formula & symmetry & system & method & remark & result \\
\hline
orthorhombic titanium silicide (TiSi) & Pnma, orthorhombic & point defect S$_{i}$, most stable position, S coordination: 4 Ti + 4 Si, S precursor: H$_2$S, by-product: H$_2$ & RPBE on rescaled r2SCAN geometries & not checked against measurements & solution energy (without zero-point energy) 3.21 eV; solution energy (with zero-point energy from r2SCAN) 3.15 eV \\
orthorhombic nickel silicide (Ni$_2$Si) & Pnma, orthorhombic & point defect Mn$_{i}$ & PBEsol on r2SCAN geometries & not checked against measurements; it pushes an atom of Ni off its site & solution energy (against bulk Mn) 3.71 eV \\
La$_2$Si$_2$O$_7$ in the amorphous state & - & one He atom, most favorable site in one cell, center to nearest glass atom 2.55 Å before insertion, shortest contact after insertion 2.59 Å for He–O & r2SCAN on r2SCAN+rVV10 geometries & not checked against measurements; a learned potential made the glass & solution energy (from the free gas, negative if bound) 0.11 eV \\
tetragonal niobium nitride (Nb$_4$N$_3$) & I4/mmm, tetragonal & point defect Pt$_{i}$ & optB86b-vdW on r2SCAN geometries & not checked against measurements & solution energy (against bulk Pt) 3.77 eV \\
orthorhombic iridium silicide (IrSi) & Pnma, orthorhombic & point defect Mg$_{Si}$ & RPBE on r2SCAN geometries & not checked against measurements & solution energy (against bulk Mg and bulk Si) 1.49 eV \\
beryllium interstitial in amorphous W$_4$N & - & initial guess: largest voids, structure relaxed, mean across sites & RPBE on r2SCAN geometries & not checked against measurements; a learned potential made the glass; the glass settled further at some sites & solution energy (against bulk Be) -0.29 eV \\
hexagonal Hf & P6$_3$/mmc, hexagonal & point defect C$_{i}$, most favorable site, C 6-fold coordinated to Hf, μ_C referenced to CH$_4$ consumed and H$_2$ formed & PBEsol on rescaled r2SCAN geometries & the same calculation in r2SCAN missed its lab check on heats of solution & solution energy (without zero-point energy) -0.50 eV; solution energy (with zero-point energy from r2SCAN) -1.05 eV \\
an extra Ni atom in amorphous GeS2 & - & charge -1, Fermi level at mid-gap, mean over cells' lowest sites & r²SCAN & not checked against measurements; a learned potential made the glass; the guest binds to a flaw of the glass in some cells; the glass settled further in some cells & solution energy (against bulk Ni) 0.07 eV; solution energy (against a free Ni atom) -4.52 eV \\
cubic ScAl intermetallic & Pm$\bar{3}$m, cubic & point defect W$_{Al}$, chemical potentials bounded by the elemental phases or spontaneous vacancy formation, competing compounds not considered & r²SCAN & not checked against measurements & solution energy (Sc-rich, W from bulk W) -0.43 eV; solution energy (Al-rich, W from bulk W) 0.55 eV \\
tetragonal Ru$_2$Al$_3$ intermetallic & I4/mmm, tetragonal & point defect Hf$_{Ru}$, chemical potentials bounded by the elemental phases or spontaneous vacancy formation, competing compounds not considered & r²SCAN & not checked against measurements & solution energy (Ru-rich, Hf from bulk Hf) 1.51 eV; solution energy (Al-rich, Hf from bulk Hf) -0.41 eV \\
orthorhombic molybdenum carbide (Mo$_2$C) & Pbcn, orthorhombic & point defect Sb$_{Mo}$ & r²SCAN & not checked against measurements & solution energy (against bulk Sb and bulk Mo) 4.08 eV \\
magnesium interstitial in amorphous MoN & - & initial guess: largest voids, structure relaxed, mean across sites & RPBE on r2SCAN geometries & not checked against measurements; a learned potential made the glass; the glass settled further at some sites & solution energy (against bulk Mg) -0.55 eV \\